First-principles data

## HgZn<sub>5</sub>Se<sub>6</sub> (space group P1)
r²SCAN+D3(BJ) results
remark: doubtful: the cell and its end members may not have kept one structure
energy of mixing from HgSe and ZnSe in the P3221 structure: 22.75 meV/atom